First-principles data

Task: estimate the DFT-PBEsol result for Ta₂BiInO₈ (space group P1̄, triclinic) (-1.6% isotropic strain within the (001) plane).
Answer: frequency of the lowest Γ-point optical mode (negative values denote imaginary frequencies) 55.68 1/cm

Q: What does DFT (r2SCAN) give for PtCaGeSi₂ (space group I4mm, tetragonal) (lattice fixed to that of CaNiGeSi₂)?
A: The DOS within ~0.2 eV of EF is 0.232 states/eV per atom.

Q: What does DFT (r2SCAN) give for AlGa₄P₃As₂ (space group R3m, rhombohedral) (-1.5% isotropic strain within the (101̄0) plane)?
A: The E(ε) − E(0) is 5.396 meV atom⁻¹ and the avg. in-plane stress (+ = tension) is -2.759 GPa.

Q: What does v2-sregTM give for Cu₂NiSc₃ (space group Cmmm, orthorhombic) (pressure: 8 GPa)?
A: The DOS within ~0.2 eV of EF is 0.651 states/eV per atom.

Q: What does BEEF-vdW give for Al₂ScLa (space group P4/mmm, tetragonal)?
A: The E_f is -0.40 eV/atom.

Q: What does hybrid DFT (HSE06) give for K₂TeBr₄I₂ (space group I4/mmm, tetragonal)?
A: The calculated band gap is 2.19 eV.

Task: estimate the DFT (r2SCAN) result for In₃Ga₂As₂Bi₃ (space group R3m, rhombohedral) (lattice fixed to that of In₃Ga₂As₂Sb₃) (remark: without LO-TO splitting).
Answer: highest optical phonon frequency at Γ 248 1/cm

Task: estimate the DFT-PBEsol result for V₄N₂PAs (space group P6̄m2, hexagonal).
Answer: DOS within ~0.2 eV of EF 0.670 states/eV per atom, G_VRH 109.2 GPa, Young's modulus E in the Hill approximation 283.4 GPa, elastic stiffness coefficient c11 353.2 GPa, elastic stiffness coefficient c12 146.3 GPa and elastic stiffness coefficient c13 181.3 GPa

Q: What does DFT-PBEsol give for BiHgLiF₆ (space group P3, trigonal)?
A: The calculated Eg^dir is 3.803 eV.

Task: estimate the PBEsol+D3(BJ) result for Zn₂CdMgTe₂S₂ (space group Cm, monoclinic) (remark: doubtful: it includes the strain energy of another functional's geometry).
Answer: E_f -0.63 eV/atom

Q: What does HSE12s give for layered MoLiO₂ (space group R3̄m, rhombohedral) (pressure: 2 GPa) (remark: without LO-TO splitting)?
A: The highest optical phonon frequency at Γ is 706 1/cm.

Task: estimate the DFT-PBEsol result for Mg2AgAlS4 (space group I-42m).
Answer: elastic stiffness coefficient c33 76.42 GPa, elastic stiffness coefficient c44 26.80 GPa, Hill-averaged Poisson ratio 0.363, polycrystalline P-wave velocity 5.499 km s⁻¹, transverse elastic wave velocity in the polycrystal 2.550 km s⁻¹ and θD from elastic constants 306.9 K